At the r2SCAN meta-GGA level, Fe3RhPt2 (P3m1) shows a near-Fermi-level density of states (DOS, window half-width ≈ 0.2 eV) of 0.908 states/eV per atom, a degree of spin polarisation around EF of -27.62 % and a highest spin magnetic moment among all atomic sites of 3.139 μ_B.